* Ga3Ti2Hf3 in #193: LDA (remark: doubtful: the average over energy may be far from the value at the Fermi level itself, and can even change the other way) density of states within about 0.4 eV of the Fermi level 0.894 states/eV per atom
* InB3P4 in #215: SCAN (remark: doubtful: the gap is so narrow that the bands may be inverted) hole mass (harmonic mean over directions) 0.272 m_e